Calculated properties

According to DFT-LDA, Fe2Si in P-3m1 (nonmagnetic calculation) has a calculated E_gap of 0.00 eV.
According to DFT (PBEsol), LuMn2Si2 in I4/mmm has a net magnetic moment μ of 0.67 Bohr magnetons per atom.
At the RPA@r2SCAN level, O5PV in P4/nmm (initialized in the P4/n phase) shows a heat of formation of -2.30 eV atom⁻¹. In the lab, O5PV (phase not stated) shows a formation enthalpy of -1658.5 kJ/mol (298 K).
According to DFT-LDA, Heusler AlCo2Zr (remark: doubtful) has a heat of formation of -0.59 eV atom⁻¹.
According to rev-vdW-DF2, GeI3 in R-3 (+3% biaxial strain in the (10-10) plane, other dimensions held) has a calculated E_gap of 1.59 eV.
According to r2SCAN meta-GGA, CoIrSi2V2 in P-4m2 (cell parameters taken from Nb2CoIrSi2) (remark: doubtful) has a CBM effective mass of 0.44 m_0.
According to r2SCAN meta-GGA, MgS6SeZn6 in R3m ((0001) plane strained biaxially by +2%) has an average volume per atom of 21.0 Å³ per atom.
According to DFT (PBEsol), Cu2K4PSb in Amm2 has a lattice parameter a of 6.066 angstrom, a b of 10.15 angstrom, a c-axis lattice parameter of 7.458 angstrom, a theoretical density of 3.154 g/cm3 and a mean nearest-neighbour distance of 2.802 angstrom.
According to r2SCAN meta-GGA, Ag4Bi3Ca4Sb in I4mm has an elastic stiffness constant C33 of 75.71 GPa, an elastic stiffness constant C44 of 22.94 GPa, a ν_VRH of 0.293, an aggregate compressional wave velocity VP of 3.338 km s⁻¹, a transverse sound velocity vt of the polycrystalline aggregate of 1.805 km s⁻¹ and a ΘD (elastic) of 201.0 K.
According to DFT (PBEsol), AlFeLa2O6 in C2/m ((001) plane strained biaxially by +1%) (remark: doubtful) has an orientationally averaged effective hole mass (harmonic average) of 1.693 m_0.
According to r2SCAN meta-GGA, Cl5La3O4Ti in Pnma ((100) plane strained biaxially by -1%) has an average volume per atom of 19.3 Å³ per atom.
According to CHGNet 0.3.0 (machine-learned potential), Ta2Ru4CoNi in P4/mmm (-3% uniaxial strain along [001]) (remark: doubtful: it relaxed to a cell whose proportions differ from the given one's by over 8%) has an E_strained − E_unstrained of 1.483 meV/atom and a tension-positive uniaxial stress of -1.013 GPa.
At the r2SCAN+D3(BJ) level, Se10Sn3V2 in P-3m1 (at a pressure of 2 GPa) shows an average volume per atom of 22.6 Å³ per atom.
According to DFT (PBEsol), CuMoNbTi in Pmmm has an average volume per atom of 15.1 Å³ per atom.
According to PBEsol+SOC, Cr2Ga2S5Se in Cm (FM) has a calculated E_gap of 0.84 eV.
According to SevenNet-0 (machine-learned potential), MoTi2V3 in R-3m (remark: doubtful: it relaxed to a cell whose proportions differ from the given one's by over 8%) has an incompressibility of 157 GPa.